DFT results

Within r2SCAN meta-GGA, a substitutional Ag impurity at the Si site in alpha-quartz silica is found to have a shortest Ag–O bond length, q = -2 of 2.01 angstrom, an Ag off-site displacement, q = -2 of 0.73 angstrom, a shortest Ag–O bond length, q = -3 of 2.09 angstrom and an Ag off-site displacement, q = -3 of 0.89 angstrom. Interstitial Ag in ZrO2 (P42/nmc) was studied in r2SCAN meta-GGA (remark: this charge state isn't settled), where its shortest Ag–O bond length, q = +4 equals 2.09 angstrom. A substitutional Ag impurity at the In site in bixbyite indium oxide (Ia$\bar{3}$) (24d site, 6-fold O coordination, mean distance 2.19 Å) was studied in r2SCAN meta-GGA, where its shortest Ag–O bond length, q = +2 equals 2.03 angstrom, its Ag off-site displacement, q = +2 equals 0.04 angstrom, its shortest Ag–O bond length, q = +1 equals 2.02 angstrom, its Ag off-site displacement, q = +1 equals 0.05 angstrom, its shortest Ag–O bond length, q = 0 equals 2.00 angstrom and its Ag off-site displacement, q = 0 equals 0.14 angstrom. Ag on Ta's site in B-Ta2O5 (C2/c) was studied in HSE06 hybrid DFT, where its shortest Ag–O bond length, q = -3 equals 2.04 angstrom, its Ag off-site displacement, q = -3 equals 0.08 angstrom, its shortest Ag–O bond length, q = -4 equals 2.20 angstrom and its Ag off-site displacement, q = -4 equals 0.10 angstrom. A substitutional Ag impurity at the Ti site in anatase titanium dioxide (I4$_{1}$/amd) was studied in DD-RSH-CAM, where its shortest Ag–O bond length, q = +3 equals 1.90 angstrom, its Ag off-site displacement, q = +3 equals 0.19 angstrom, its shortest Ag–O bond length, q = +2 equals 1.92 angstrom, its Ag off-site displacement, q = +2 equals 0.19 angstrom, its shortest Ag–O bond length, q = -1 equals 2.08 angstrom and its Ag off-site displacement, q = -1 equals 0.00 angstrom. Within HSE06 hybrid DFT, a substitutional Ag impurity at the Hf site in orthorhombic hafnium oxide (HfO$_{2}$) (Pca2$_{1}$) is found to have a shortest Ag–O bond length, q = -2 of 2.08 angstrom, an Ag off-site displacement, q = -2 of 0.18 angstrom, a shortest Ag–O bond length, q = -3 of 2.18 angstrom and an Ag off-site displacement, q = -3 of 0.10 angstrom. Ag on Sn's site in Zn2SnO4 (P4122) was studied in r2SCAN meta-GGA, where its shortest Ag–O bond length, q = +1 equals 2.03 angstrom, its Ag off-site displacement, q = +1 equals 0.06 angstrom, its shortest Ag–O bond length, q = 0 equals 2.03 angstrom, its Ag off-site displacement, q = 0 equals 0.04 angstrom, its shortest Ag–O bond length, q = -1 equals 2.15 angstrom and its Ag off-site displacement, q = -1 equals 0.01 angstrom. Within DD-RSH-CAM, Ag in an interstitial position in cubic yttrium oxide (remark: the guest may have taken a host atom's site) is found to have a shortest Ag–O bond length, q = -1 of 2.24 angstrom. Ag in an interstitial position in monoclinic gallium oxide was studied in HSE06 hybrid DFT, where its shortest Ag–O bond length, q = +3 equals 1.88 angstrom, its shortest Ag–O bond length, q = +2 equals 1.96 angstrom and its shortest Ag–O bond length, q = +1 equals 2.01 angstrom.